Task: estimate the DFT (PBEsol) result for Pd1 Se1 Te1 (P3m1, trigonal).
Answer: volume per atom 21 A^3/atom